Calculated properties

crystal  space group  case  theory  remark  result
WPt  Amm2  Ir replacing Pt (IrPt) (next to 4 Pt and 8 W), substitution level 1/18  DFT (r2SCAN)  -  D(E) averaged from about 0.4 eV below to about 0.4 eV above EF 0.551 states/eV per atom
HfZrTaS6  P312  neutral interstitial O atom (O_i), 27-atom host supercell  DFT (r2SCAN)  -  D(E) averaged from about 0.4 eV below to about 0.4 eV above EF 0.308 states/eV per atom
vanadium metal  Im-3m  -  DFT (PBEsol)  -  D(E) averaged from about 0.4 eV below to about 0.4 eV above EF 1.633 states/eV per atom
Zr2Sn  Pnma  neutral Zr monovacancy (VZr) (site 1 of 2), 24-atom host supercell  WC  -  D(E) averaged from about 0.4 eV below to about 0.4 eV above EF 0.920 states/eV per atom
AgSb  P21/m  -  hybrid DFT (HSE06)  -  D(E) averaged from about 0.4 eV below to about 0.4 eV above EF 0.360 states/eV per atom
La2CoPt3Ge4  C222  Au substituting for Pt (4-fold site), 1 in 9  HISS  -  D(E) averaged from about 0.4 eV below to about 0.4 eV above EF 0.342 states/eV per atom; spin polarisation near the Fermi level -5.99 %; total magnetization of the cell 5.686 μ_B; largest local magnetic moment (spin contribution) 1.942 μ_B
FePd2SeS  Ima2  -  DFT (r2SCAN)  -  D(E) averaged from about 0.4 eV below to about 0.4 eV above EF 0.521 states/eV per atom
SrZrCu10  Pmmm  Pd replacing Cu (PdCu) (site 2 of 5), substitution level 1/20  optB88-vdW  -  D(E) averaged from about 0.4 eV below to about 0.4 eV above EF 0.534 states/eV per atom
MgSc2Zn  P4/mmm  neutral O interstitial, 32-atom cell  DFT (r2SCAN)  -  D(E) averaged from about 0.4 eV below to about 0.4 eV above EF 0.789 states/eV per atom
Cu4In2SnBi  Pmm2  -  DFT (PBEsol)  -  D(E) averaged from about 0.4 eV below to about 0.4 eV above EF 0.319 states/eV per atom; polycrystalline shear modulus in the Voigt-Reuss-Hill approximation 35.85 GPa; Young's modulus (Voigt–Reuss–Hill average) 94.63 GPa; highest Γ-point phonon frequency of the simulation cell 231.3 cm-1; Cu4Sn3Bi–Cu4In3Bi mixing energy (Pmm2 endmembers as reference) -15.38 meV per atom; polycrystalline Poisson's ratio ν (Hill average) 0.320
Pt3Te2Se  R32  -  DFT (r2SCAN)  -  D(E) averaged from about 0.4 eV below to about 0.4 eV above EF 0.542 states/eV per atom
ScHfPt  Pnma  -  SG4  -  D(E) averaged from about 0.4 eV below to about 0.4 eV above EF 0.710 states/eV per atom
orthorhombic Cu2GeSe3  Imm2  Li substituting for Ge, 1 in 5  rev-vdW-DF2  -  D(E) averaged from about 0.4 eV below to about 0.4 eV above EF 0.374 states/eV per atom
TiRuFeAl  F-43m  Cu replacing Ru (CuRu), substitution level 1/8  DFT (r2SCAN)  doubtful: the cells may be in different spin or electronic states, so their differences needn't come from the stated change  D(E) averaged from about 0.4 eV below to about 0.4 eV above EF 0.656 states/eV per atom; spin polarisation near the Fermi level -50.06 %; total magnetization of the cell 5.478 μ_B; largest local magnetic moment (spin contribution) 1.357 μ_B
Hf5ZrCo2  Cm  -  hybrid DFT (HSE06)  -  D(E) averaged from about 0.4 eV below to about 0.4 eV above EF 0.866 states/eV per atom; Zr3Co–Hf3Co mixing energy (Cmcm endmembers as reference) 1.925 meV per atom
Y2CoPtC  P4/mmm  Cu replacing Co (CuCo), substitution level 1/6  HSE12  -  D(E) averaged from about 0.4 eV below to about 0.4 eV above EF 0.342 states/eV per atom